Simulation summary

## NbMoSi (P-62m)
PET-OMat-S (machine-learned potential) results
elastic tensor component C44: 128.1 GPa
Poisson's ratio (Voigt–Reuss–Hill average): 0.273
vL (polycrystal): 6.813 km s⁻¹
transverse elastic wave velocity in the polycrystal: 3.808 km s⁻¹
Debye temperature from elastic wave velocities: 505.1 K

## CaMgYZn (F-43m)
DFT (PBEsol) results
elastic tensor component C44: 35.79 GPa
Poisson's ratio (Voigt–Reuss–Hill average): 0.256
vL (polycrystal): 4.518 km s⁻¹
transverse elastic wave velocity in the polycrystal: 2.588 km s⁻¹
Debye temperature from elastic wave velocities: 292.8 K

## Ca3ZnAl3Sn2 (P-62m)
PET-OMat-S (machine-learned potential) results
elastic tensor component C44: 40.12 GPa
Poisson's ratio (Voigt–Reuss–Hill average): 0.239
vL (polycrystal): 4.690 km s⁻¹
transverse elastic wave velocity in the polycrystal: 2.745 km s⁻¹
Debye temperature from elastic wave velocities: 315.9 K

## Cs2AgIrCl6 (Fm-3m)
DFT (PBEsol) results
elastic tensor component C44: 14.19 GPa
Poisson's ratio (Voigt–Reuss–Hill average): 0.334
vL (polycrystal): 3.292 km s⁻¹
transverse elastic wave velocity in the polycrystal: 1.645 km s⁻¹
Debye temperature from elastic wave velocities: 186.9 K

## AgAlTe2 (I-42d)
hybrid DFT (HSE06) results
elastic tensor component C44: 24.32 GPa
Poisson's ratio (Voigt–Reuss–Hill average): 0.325
vL (polycrystal): 3.629 km s⁻¹
transverse elastic wave velocity in the polycrystal: 1.849 km s⁻¹
Debye temperature from elastic wave velocities: 196.8 K

## BaFeO6I (P312)
DFT (PBEsol) results
remark: not the ground state
elastic tensor component C44: 34.65 GPa
maximum local spin moment: 3.886 Bohr magnetons
Poisson's ratio (Voigt–Reuss–Hill average): 0.322
vL (polycrystal): 5.192 km s⁻¹
transverse elastic wave velocity in the polycrystal: 2.659 km s⁻¹
Debye temperature from elastic wave velocities: 359.2 K

## Sc2In3N5 (R3m)
PET-OMAD-S (machine-learned potential) results
elastic tensor component C44: 36.91 GPa
Poisson's ratio (Voigt–Reuss–Hill average): 0.346
vL (polycrystal): 5.941 km s⁻¹
transverse elastic wave velocity in the polycrystal: 2.885 km s⁻¹
Debye temperature from elastic wave velocities: 391.6 K

## Ta2W5 (R-3m)
MACE-MPA-0 (machine-learned potential) results
elastic tensor component C44: 144.1 GPa
Poisson's ratio (Voigt–Reuss–Hill average): 0.330
vL (polycrystal): 5.284 km s⁻¹
transverse elastic wave velocity in the polycrystal: 2.662 km s⁻¹
Debye temperature from elastic wave velocities: 348.3 K

## Zr3NbCu2 (P4/mmm)
PET-MAD-S 1.6 (machine-learned potential) results
elastic tensor component C44: 51.40 GPa
Poisson's ratio (Voigt–Reuss–Hill average): 0.383

## TaIrRhZn (I-4m2)
PET-OMat-S (machine-learned potential) results
elastic tensor component C44: 113.4 GPa
Poisson's ratio (Voigt–Reuss–Hill average): 0.333

## SnPtGe (F-43m)
optB88-vdW results
elastic tensor component C44: 7.90 GPa
Poisson's ratio (Voigt–Reuss–Hill average): 0.431
vL (polycrystal): 3.299 km s⁻¹
transverse elastic wave velocity in the polycrystal: 1.151 km s⁻¹
Debye temperature from elastic wave velocities: 139.0 K

## Ti3Co2 (P4/mmm)
PET-OMat-S (machine-learned potential) results
elastic tensor component C44: 64.20 GPa
Poisson's ratio (Voigt–Reuss–Hill average): 0.328
vL (polycrystal): 5.886 km s⁻¹
transverse elastic wave velocity in the polycrystal: 2.981 km s⁻¹
Debye temperature from elastic wave velocities: 413.3 K